Q: What does DFT-r2SCAN give for Ge (Fd-3m) with Be on 1.56% of the Ge sites (6.8×10²⁰ cm⁻³) (periodic array of neutral dopants, at the undoped r2SCAN lattice, conduction band edge taken at L) (remark: not checked against measurements)?
A: The change from spin-orbit coupling in the Fermi level's depth in the band (undoped host with as many holes in rigid bands) is 0.092 eV.

Q: What does DFT-r2SCAN give for MgZnO2 (Pmc21) with 6.25% of the Mg sites occupied by In (1.3×10²¹ cm⁻³) (ordered-alloy model, periodic arrangement of neutral dopant atoms, cell size and shape as in the undoped r2SCAN bulk) (remark: not checked against measurements)?
A: The change from spin-orbit coupling in the Fermi level's depth in the band (undoped host with as many electrons in rigid bands) is 0.000 eV.

Task: estimate the DFT-r2SCAN result for ZnO:Sc (P6₃mc) with [Sc] = 5.9×10²⁰ cm⁻³ (1.39% of Zn sites) (neutral dopants in a periodic supercell, undoped r2SCAN lattice parameters) (remark: not checked against measurements).
Answer: change from spin-orbit coupling in the Fermi level's depth in the band (undoped host with as many electrons in rigid bands) 0.000 eV

Task: estimate the r²SCAN on r²SCAN+rVV10 geometries result for 2H-stacked MoS2 (P63/mmc) in which niobium substitutes for 3.12% of the molybdenum atoms (impurity density 5.8×10²⁰ cm⁻³) (undoped r2SCAN+rVV10 cell shape and volume, layered bulk with periodically placed neutral dopants) (remark: not checked against measurements).
Answer: change from spin-orbit coupling in the Fermi level's depth in the band (undoped host with as many holes in rigid bands) 0.000 eV

Q: What does DFT-r2SCAN give for Si:Zn (Fd-3m, 3.12 at.% substitutional, N_Zn = 1.5×10²¹ cm⁻³) (neutral dopants in a periodic supercell, undoped r2SCAN lattice parameters) (remark: not checked against measurements)?
A: The change from spin-orbit coupling in the Fermi level's depth in the band (undoped host with as many holes in rigid bands) is 0.015 eV.

Task: estimate the DFT-r2SCAN result for F-43m GaP containing 7.7×10²⁰ cm⁻³ of C_P defects (3.12% of P sites) (neutral dopants in a periodic supercell, undoped r2SCAN lattice parameters) (remark: not checked against measurements).
Answer: change from spin-orbit coupling in the Fermi level's depth in the band (undoped host with as many holes in rigid bands) 0.026 eV

Q: What does DFT-r2SCAN give for Si-doped GaAlAs2 (P-4m2, 3.12% of As sites substituted, 6.8×10²⁰ cm⁻³) (ordered-alloy model, periodic arrangement of neutral dopant atoms, cell size and shape as in the undoped r2SCAN bulk) (remark: not checked against measurements)?
A: The change from spin-orbit coupling in the Fermi level's depth in the band (undoped host with as many holes in rigid bands) is 0.087 eV.

Task: estimate the DFT-r2SCAN result for F-43m AlSb containing 2.7×10²⁰ cm⁻³ of Ge_Sb defects (1.56% of Sb sites) (periodic impurities in the neutral charge state, lattice vectors from r2SCAN+rVV10 before doping) (remark: not checked against measurements).
Answer: change from spin-orbit coupling in the Fermi level's depth in the band (undoped host with as many holes in rigid bands) 0.101 eV

Q: What does DFT-r2SCAN give for Si-doped AlP (F-43m, 6.25% of Al sites substituted, 1.5×10²¹ cm⁻³) (neutral dopants in a periodic supercell, undoped r2SCAN lattice parameters) (remark: not checked against measurements)?
A: The change from spin-orbit coupling in the Fermi level's depth in the band (undoped host with as many electrons in rigid bands) is 0.000 eV.

Task: estimate the DFT-r2SCAN result for wurtzite-phase CdSe (P6_3mc) with an I concentration of 2.4×10²⁰ cm⁻³ (1.39% of the Se sites) (periodic impurities in the neutral charge state, lattice vectors from r2SCAN+rVV10 before doping) (remark: not checked against measurements).
Answer: change from spin-orbit coupling in the Fermi level's depth in the band (undoped host with as many electrons in rigid bands) 0.003 eV

Task: estimate the DFT-r2SCAN result for chlorine-doped cubic ZnS (space group F-43m), 3.12% S-site substitution, 8.0×10²⁰ cm⁻³ (neutral dopants in a periodic supercell, undoped r2SCAN lattice parameters) (remark: not checked against measurements).
Answer: change from spin-orbit coupling in the Fermi level's depth in the band (undoped host with as many electrons in rigid bands) -0.001 eV